compound, symmetry, experimental value, method, E_form [eV/atom]
tetragonal SrCu2O4, "I41/a, no. 88", -, r²SCANh, -1.4
tetragonal LiCuO2, "I41/amd, no. 141", -, r²SCAN+U, -1.2
hexagonal ordered ZnSe0.25S0.75, "P63mc, no. 186", -, r²SCAN, -0.9
tetragonal Ti4VN4, "I4/m, no. 87", -, r²SCAN, -1.7
trigonal BiSbPo, "P3m1, no. 156", -, r²SCAN+rVV10, -0.1
Fe2Zn, Cmcm, -, r²SCAN, 0.0
tetragonal DyBi2O4Cl, "P4/mmm, no. 123", -, HSE06, -2.1
orthorhombic Ba2Bi2TiNb2O12, "Fmm2, no. 42", -, HSE06, -2.5
tetragonal ScZrZnGa3Al10, "P4mm, no. 99", -, r²SCAN, -0.2
hexagonal MgO (magnesia), "P63/mmc, no. 194", "MgO (rock salt, Fm-3m): formation enthalpy -143.9 kcal/mol", r²SCAN, -3.0
Sr3Ni2(CN2)N2, P-4m2, -, r²SCAN, -0.7
triclinic FeV3O8, "P1, no. 1", -, r²SCAN+U, -2.2
orthorhombic K2NaGaSb2, "Ibam, no. 72", -, r²SCAN+rVV10, -0.6
monoclinic ordered In0.125Ga0.875N, "Cm, no. 8", -, r²SCAN, -0.6
orthorhombic SrRh4B4, "Cmmm, no. 65", -, PBEsol, -0.4
monoclinic BiAsO3, "P21/c, no. 14", -, r²SCAN+D4, -1.4